Simulation summary

crystal	space group	case	functional	remark	result
Cd4S2SeTe	I-42m	-	MACE-MPA-0 (machine-learned potential)	-	lowest optical-branch frequency at the BZ center (negative for an imaginary mode) 41.71 1/cm
PbGa2Te4	Cccm	-	r²SCAN+SOC	-	electron effective mass m* 0.21 mₑ
LuAlB2O6	R-3	-	TM	doubtful	directionally averaged hole effective mass (harmonic mean) 1.290 mₑ
RuNi7	Fm-3m	-	r²SCAN	-	lowest optical-branch frequency at the BZ center (negative for an imaginary mode) 121.8 1/cm
ZrCoGe2Si2	R3m	-	GGA-PBEsol	-	lowest optical-branch frequency at the BZ center (negative for an imaginary mode) 129.3 1/cm; phonon-limited in-plane resistivity ρ_ab at room temperature 24.56 uOhm cm; phonon-limited resistivity along the c axis at room temperature 16.12 uOhm cm; λ 0.277; electronic mean free path ℓ at room temperature 9.675 nm
MoSi2-type Ti2Pd	I4/mmm	+1.5% biaxial strain parallel to (110), zero out-of-plane strain	r²SCAN	-	electronic DOS in a window of about ±0.2 eV centered on the Fermi energy 0.613 states/eV per atom; ⟨v_F⟩ 4.283 10⁵ m/s; elastic strain energy 7.307 meV per atom; ⟨σ_∥⟩ (tension positive) 4.690 GPa
Sr2ScNbO6	Fm-3m	-	MACE-MPA-0 (machine-learned potential)	-	lowest optical-branch frequency at the BZ center (negative for an imaginary mode) -151.0 1/cm
ZrCu2Ge2	I4/mmm	-	r²SCAN	-	cell length a 3.816 angstrom; lattice parameter c 10.58 angstrom; volumetric mass density 7.837 g/cc; mean nearest-neighbor separation 2.506 angstrom
MgCuZnCdSe4	I-4	-	MACE-MPA-0 (machine-learned potential)	-	aggregate shear-wave velocity V_S 1.849 km s⁻¹; Debye temperature from elastic wave velocities 209.3 K
SnPb7Si4	P1	-	r²SCAN	-	volumetric mass density 7.611 g/cc; mean nearest-neighbor separation 2.600 angstrom; cell length a 7.451 angstrom; unit cell dimension b 7.655 angstrom; lattice parameter c 8.310 angstrom; average nearest-neighbor distance at the 4-coordinate Pb site 3.085 angstrom
SrCu4Sb2	R-3m	-	TM	doubtful: the cell isn't fully relaxed	average volume per atom 18.7 Å3/atom
KBrI2	P6_3/mmc	-	M08-SO	-	calculated bandgap energy 4.55 eV